Simulation summary

| crystal | space group | theory | result |
|---|---|---|---|
| Bi3Nb12Ta | Pmmm | DFT-r2SCAN | CIELAB lightness 81; CIELAB a* 1; CIELAB b* (+ yellow, − blue) 1; C* 2 |
| NaYS2 | R-3m | DFT-r2SCAN | CBM effective mass 0.58 mₑ |